formula & case & theory & remark & defect binding energy at the domain wall, where positive values favour binding [eV] \\
\hline
La in place of Hf paired with a vacancy of O at the 180° domain wall on (100) in polar orthorhombic (Pca21) HfO2 & with the tetragonal pattern reversed and the polar layers in register, charge +1, defect at (0, 0, 0) and (0.25, -0.25, 0.25) of the non-polar parent's cell, 3-fold O site, one defect per 51 Å² of wall & LDA on r2SCAN+rVV10 geometries & not checked against measurements; the defect's form is only metastable; the wall slides freely from some places; uncorrected for its images' field, which can attract the wall & 1.337 \\